Simulation summary

When an O vacancy near the interface of monoclinic HfO2(001) on amorphous SiO2 (0.5 Å into the monoclinic HfO2 from interface 2, at a site bonded to 2 Hf + 1 Si) is calculated with r2SCAN meta-GGA (remark: one site in one model; includes a wider rearrangement of the stack; the same calculation in HSE06 missed its lab check), the transition level above valence band of monoclinic HfO2 (+2/+1) is 2.50 eV and the transition level above valence band of monoclinic HfO2 (+1/0) is 2.58 eV.

When [Pb(SO4)(H2O)3] in water (distorted seesaw, singlet, ligand bound by 1 sulfuryl O; ligand, in any protonation state: sulfate) is calculated with ωB97M-V/SMD//B3LYP-D4 with no outer waters, the HOMO energy is -10.039 eV, the LUMO energy (may be a diffuse state) is 0.579 eV, the continuum solvation energy is -275.8 kJ/mol and the dipole moment is 21.54 D.